DFT results

DFT (LDA) predicts that a sheet of NbW3Te3SSe4 has a density of states within about 0.4 eV of the Fermi level of 0.457 states/eV per atom.

MACE-MPA-0 (machine-learned potential) predicts that the magnesium cadmium zinc oxide MgCdZnO$_{3}$ in P3m1 has a bulk modulus of 99 GPa.

MACE-MPA-0 (machine-learned potential) predicts that a neutral Sb-on-As antisite (Sb$_{\mathrm{As}}$) in In$_{4}$Sb$_{3}$As in P-43m (32-atom cell, from the pure elements) has a formation energy of 0.21 eV.

PET-OMat-S (machine-learned potential) predicts that a neutral Zn vacancy in Mg3Zn2O5 in R-3m (40-atom cell, from the pure elements) has a formation energy of 4.66 eV.

optB88-vdW predicts that the (110) face of barium telluride Ba$_{2}$Te$_{3}$ in I4$_{1}$md (4.7 Å film) has an ionization energy of 4.47 eV.

PET-MAD-S 1.6 (machine-learned potential) predicts that Si$_{2}$CGe in P3m1 has a volume of 15.1 Å³/atom.

DFT-r2SCAN gives a neutral vacancy on the Ge sublattice (V$_{\mathrm{Ge}}$) (site 4 of 5) in SnGe$_{5}$N$_{8}$ in Pm (28-atom cell) a net spin moment of the cell of 4 μB.

DFT-PBE gives the (110) surface of AlFe in Pm-3m (6.0 Å film) a work function of 4.71 eV.

PET-MAD-S 1.6 (machine-learned potential) predicts that Sn$_{2}$Si$_{3}$GeN$_{8}$ in Pm has a longitudinal speed of sound in a polycrystal of 7.233 km/s, a transverse speed of sound in a polycrystal of 3.959 km/s and an elastic Debye temperature of 566.6 K.

DFT-PBEsol gives the (110) B2 RhFe surface in Pm-3m (6.3 Å film) a mean distance to the nearest neighbour of 2.528 Å, a distance between the film's outermost nuclei of 4.267 Å and a shortest distance between two atoms of 2.487 Å.

DFT-PBEsol gives substitutional Ba on the K site (Ba$_{\mathrm{K}}$) in KO$_{4}$Br in I4$_{1}$/a (1 in 4) (remark: doubtful) a substitution energy of -2.22 eV.

DFT-PBE gives α-Co in P6$_{3}$/mmc (remark: doubtful) a mean Fermi velocity of 3.467 10⁵ m/s.

DFT-PBE gives wurtzite GeC in P63mc a lattice constant a of 3.248 Å and a lattice constant c of 5.344 Å.

DFT-HSE06 predicts that the (001) rock-salt CsBr surface in Fm-3m (10.8 Å film) has an electron affinity of 1.10 eV.

DFT-r2SCAN predicts that the palladium platinum germanide Pd$_{2}$Pt$_{4}$Ge$_{3}$ in Amm2 has a volume of 15.4 Å³/atom.

DFT-PBE gives the (001) face of Pt-Sn compound PtSn$_{4}$ in Ccce (12.8 Å film) a density of states within about 0.2 eV of the Fermi level of 0.464 states/eV per atom.